We ran HSE03 on Al$_3$Ca$_2$MgZn$_4$ [C222, no. 21] and found that its density of states within about 0.4 eV of the Fermi level is 0.373 states/eV per atom.

We ran r2SCAN-L on a V$_{Ba}^{0}$ center (site 2 of 2) in Ba$_3$O$_9$Ru$_2$Zr [P6$_3$/mmc, no. 194] (supercell of 30 atoms) and found that its density of states within about 0.4 eV of the Fermi level is 0.530 states/eV per atom.

We ran HSE06 on Ag$_5$Ba$_2$BiS$_6$ [C2/m, no. 12] and found that its calculated widest gap near the Fermi level is 2.096 eV and its calculated gap between filled and empty levels is 2.096 eV.

We ran HSE06 on CsLaSTe [R3m, no. 160] and found that its calculated smallest direct gap is 2.835 eV.

We ran PBEsol on Ce$_2$In(11$\bar{2}$0) surface [P6$_3$/mmc, no. 194] (t$_{film}$ = 5.4 Å) (remark: doubtful) and found that its magnetic moment is 0.16 μB per atom.

We ran r2SCAN on the (110) surface of La2CrGa6 [Fm-3m] (6.3 Å film) (remark: not the ground state) and found that its surface energy is 1.13 J/m².

We ran HSE06 on RuCoCuAl [F-43m] and found that its magnetic moment is 0.47 μB per atom.

We ran HSE06 on HfN$_2$Zn(110) surface [I$\bar{4}$2d, no. 122] (t$_{film}$ = 6.6 Å) and found that its mean distance to the nearest neighbour is 1.987 Å, its distance between the film's outermost nuclei is 5.160 Å and its shortest distance between two atoms is 1.925 Å.

We ran vdW-DF-cx on ordered Ga$_{0.625}$Al$_{0.375}$P$_{0.25}$As$_{0.75}$ [Pm, no. 6] and found that its calculated widest gap near the Fermi level is 1.139 eV and its calculated gap between filled and empty levels is 1.139 eV.

When a Co$_{Ru}$ center in F$_6$RuTl [R$\bar{3}$, no. 148] (sublattice concentration 1/4) is calculated with PBEsol+U, the net spin moment of the cell is 13 μB and the largest spin moment on one atom is 3.504 μB.

When the (010) surface of SnSi3CGe3 [Amm2] (16.5 Å film) is calculated with PBEsol, the mean distance to the nearest neighbour is 2.222 Å, the distance between the film's outermost nuclei is 16.92 Å and the shortest distance between two atoms is 1.907 Å.

When F$_8$SiSr$_2$ [C2/m, no. 12] is calculated with HSE06, the calculated smallest direct gap is 8.901 eV.